Computed values

[HSE06 on r2SCAN geometries] a-InGaZnO₄, Ga atom (bonded to 5 O; 2.75 Å from the defect) at an O vacancy holding one H (charge -1; as H on metal; the missing O was bonded to 1 In, 1 Ga and 1 Zn; nearest metals In at 1.9 Å, Ga at 2.1 Å, Zn at 2.1 Å, Ga at 2.8 Å and Ga at 3.2 Å) (remark: such values missed their lab check; a learned potential made the glass; it may ionize in a larger cell; metals trap two of the electrons, and in HSE06 such forms are almost never as stable as charge +1): gallium-71 quadrupolar coupling C_Q = 19.5 MHz